First-principles data

crystal & method & remark & Cahill-Pohl minimum thermal conductivity at 300 K [W/(m K)] & Cahill-Pohl minimum thermal conductivity at high temperature [W/(m K)] & longitudinal speed of sound [km/s] & transverse speed of sound [km/s] \\
\hline
amorphous Al51Si25Zr24 oxide & r²SCAN+rVV10 & a learned potential made the glass & 1.2 & 1.4 & 6.51 & 3.61 \\
amorphous Ge0.14Sb0.22Se0.64 & r²SCAN+rVV10 & a learned potential made the glass; its conductivities tend to be high & 0.25 & 0.25 & 2.15 & 1.15 \\
amorphous Al0.5N0.5 & r²SCAN+rVV10 & a learned potential made the glass & 1.6 & 2.4 & 9.86 & 5.71 \\
amorphous SiCaAlOxNy (Si:Ca:Al = 72:17:11, O:N = 41:59) & r²SCAN+rVV10 & a learned potential made the glass & 1.4 & 1.9 & 8.18 & 4.64 \\
amorphous Si51H49 at 1.760 g/cm³ & r²SCAN+rVV10 & a learned potential made the glass & 1.0 & 1.2 & 5.67 & 3.23 \\
amorphous SiAlOxNy (Si:Al = 87:13, O:N = 24:76) & r²SCAN+rVV10 & a learned potential made the glass & 1.5 & 2.2 & 9.39 & 5.36 \\
amorphous Ge0.29As0.38Se0.33 & r²SCAN+rVV10 & a learned potential made the glass; its conductivities tend to be high & 0.38 & 0.39 & 2.92 & 1.64 \\
amorphous SiYOxNy (Si:Y = 90:10, O:N = 37:63) & r²SCAN+rVV10 & a learned potential made the glass & 1.4 & 1.8 & 7.96 & 4.57 \\
amorphous Si–N–H (68 at.% Si, 12 at.% N and 20 at.% H, mass density 2.412 g cm⁻³) & r²SCAN+rVV10 & a learned potential made the glass & 1.2 & 1.5 & 7.68 & 4.32 \\
amorphous Al0.6Zr0.29Lu0.11O1.645 & r²SCAN+rVV10 & a learned potential made the glass & 1.2 & 1.4 & 6.41 & 3.39 \\
amorphous Ga0.61Sn0.29Hf0.1O1.695 & r²SCAN+rVV10 & a learned potential made the glass & 1.0 & 1.2 & 5.50 & 2.87 \\
amorphous B74Si17O9 at 2.063 g/cm³ & r²SCAN+rVV10 & a learned potential made the glass & 1.5 & 2.3 & 9.37 & 5.69 \\
amorphous Ge0.44Si0.23Se0.33 & r²SCAN+rVV10 & a learned potential made the glass; its conductivities tend to be high & 0.51 & 0.53 & 3.78 & 2.18 \\
amorphous B–H (73 at.% B and 27 at.% H, mass density 2.136 g cm⁻³) & r²SCAN+rVV10 & a learned potential made the glass; the glass is under strong stress; the alloy has partly unmixed & 2.0 & 4.1 & 11.7 & 6.83 \\
amorphous B–C–H (11 at.% B, 49 at.% C and 40 at.% H, mass density 1.410 g cm⁻³) & r²SCAN+rVV10 & a learned potential made the glass & 1.4 & 1.8 & 6.47 & 3.58 \\
amorphous AlHfOxNy (Al:Hf = 83:17, O:N = 72:28) & r²SCAN+rVV10 & a learned potential made the glass & 1.3 & 1.7 & 7.19 & 3.90 \\